The reaction GeH4(g) → GeH3* + H* (dissociative adsorption; GeH3 goes to the N atom and H to the Ga atom) at two top atoms that face each other across a trough (bare Ga and bare N) on clean GaN(10-10) surface (1.32 nm² cell) was studied in transition-state theory on RPBE//r²SCAN+rVV10 (remark: r2SCAN+rVV10 missed its lab check on barriers), where its log10 of the rate of crossing the barrier in s⁻¹ (from the gas at 1 Torr, per free site, 700 °C) equals 0.1, its log10 of the rate of crossing the barrier in s⁻¹ (from the gas at 1 Torr, per free site, 900 °C) equals 0.6 and its log10 of the rate of crossing the barrier in s⁻¹ (from the gas at 1 Torr, per free site, 1100 °C) equals 1.0.